DFT results

With r2SCAN+rVV10, we obtain for trigonal K3H2Br (space group P-3m1) a formation energy of -0.8 eV/atom.